Calculated properties

According to EAM (force field), Co1 Cu1 W1 [P3112] has a C44 of 47.98 GPa, a VRH Poisson's ratio of 0.358, an aggregate compressional wave velocity VP of 5.024 km s⁻¹, an isotropic aggregate VS of 2.363 km s⁻¹ and a θD^el of 335.9 K.

At the PET-OMat-S (machine-learned potential) level, Ag5 Pd3 [I4/mmm] shows a mean atomic volume of 16.8 Å^3/atom.

At the LAK level, Fe7 Pd1 [Im-3m] shows a D(E) averaged from about 0.2 eV below to about 0.2 eV above EF of 0.587 states/eV per atom, a near-EF spin polarization of -61.54 % and a maximum site-projected spin moment of 3.070 Bohr magnetons.

At the DFT-PBEsol level, Cs2 O6 S1 Se1 Zn1 [R-3m] shows a unit-cell parameter a of 5.522 Å, a c of 41.96 Å, a ρ of 4.840 g/cm³, an average nearest-neighbor distance of 1.949 Å, a minimum first-shell distance around Cs of 3.077 Å and a longest Cs–neighbour distance in the first coordination sphere of 3.751 Å.

According to DFT-PBEsol, Bi2 Fe1 O6 Sc1 [R3] (-1.2% uniaxial strain along [0001]) has a unit-cell parameter a of 5.656 Å, a c of 13.90 Å, a ρ of 7.952 g/cm³, an average nearest-neighbor distance of 2.061 Å, a minimum first-shell distance around Bi of 2.292 Å and a longest Bi–neighbour distance in the first coordination sphere of 2.476 Å.

At the PBE+D3(BJ) level, 2H-niobium disulfide shows a D(E) averaged from about 0.2 eV below to about 0.2 eV above EF of 0.865 states/eV per atom.

According to MACE-MPA-0 (machine-learned potential), Al2 Bi1 La1 O6 [I-42m] (+3.6% biaxial strain in the (001) plane) has a mean atomic volume of 11.7 Å^3/atom.

At the PBE0@PBE level, Al1 Ga2 P3 [C222] (+3% biaxial strain in the (010) plane) shows a calculated E_gap of 2.54 eV.

According to DFT-PBE, Hf2Ti2AlN3 [P63/mmc] has a D(E) averaged from about 0.4 eV below to about 0.4 eV above EF of 0.292 states/eV per atom.

At the EAM (force field) level, Ag1 Pb3 [P63/mmc] shows a mean atomic volume of 26.7 Å^3/atom.

According to optB88-vdW, ordered Hf0.2Ti0.8Se2 [P-3m1] (+1.5% uniaxial strain along [1-100], other dimensions held) has a calculated E_gap of 0.00 eV.

According to DFT-r2SCAN, Hf1 Si6 Ti5 [Pmmm] has a mean atomic volume of 14.9 Å^3/atom.

According to SevenNet-l3i5 (machine-learned potential), SnGe4Si [Imm2] (-1% biaxial strain in the (001) plane) has a strain energy of 1.483 meV per atom and an average in-plane stress (tensile positive) of -0.968 GPa.

At the DFT-PBE level, HfNbV2O8 [P2] (no spin) shows a mean atomic volume of 12.4 Å^3/atom.

According to HSE06@PBE, 6H-zinc sulfide (-1.6% biaxial strain in the (0001) plane) has a calculated minimum direct band gap of 3.448 eV. Experimentally, unstrained ZnS (6H, P63mc) has a band gap of 3.84 eV.

At the DFT-PBE level, rock-salt LaAs [Fm-3m] (-1.5% biaxial strain in the (110) plane) shows a calculated E_gap of 0.00 eV.

According to GFN1-xTB (tight binding), ordered Ge0.8Si0.2 [Imma] (-2.25% biaxial strain in the (010) plane) has a strain energy of 10.02 meV per atom and an average in-plane stress (tensile positive) of -2.877 GPa.

At the MACE-MPA-0 (machine-learned potential) level, Li2TaNbO6 [P4/m] shows a mean atomic volume of 11.7 Å^3/atom.

According to DFT-r2SCAN, Mg1 O1 Te1 [R3] (remark: doubtful: it includes the strain energy of another functional's geometry) has a formation energy from the elements of -1.37 eV/atom.

According to DFT-PBE, ordered MgTi0.5Zr0.5O3 [R3] has a hole effective mass mh* harmonically averaged over directions of 2.724 mₑ.

According to DFT-PBE, CuPt-ordered GaAlAs2 [R3m] has a ρ of 4.336 g/cm³, an average nearest-neighbor distance of 2.482 Å, a unit-cell parameter a of 4.058 Å, a c of 19.87 Å and an average distance from the As site to its 4 nearest neighbors of 2.484 Å.

According to DFT-PBE, ordered InGa0.5Al0.5S3 [Cm] has a hole effective mass mh* harmonically averaged over directions of 1.062 mₑ.

According to PET-MAD-S 1.6 (machine-learned potential), monoclinic cobalt monogermanide (+3% biaxial strain in the (001) plane) has a strain energy of 19.75 meV per atom and an average in-plane stress (tensile positive) of 7.634 GPa.

According to DFT (LDA), Mo1 S1 Se1 [P-3m1] has a bulk modulus K of 55 GPa.